Simulation summary

Crystal  Functional  Remark  Transition-state Ta–N bond length for the bond being broken [Å]  Transition-state imaginary-mode wavenumber with immobile slab atoms, sign dropped [cm⁻¹]  Q_ads^TS (Bader, net) [e]  ΔZPE‡ (forward) [eV]
the reaction TaNBr4* → TaBr4* + N* on N-terminated ε-TaN(10-11)  rev-vdW-DF2  a lower path, on which other bonds change too, may exist  3.38  151  -1.71  -0.03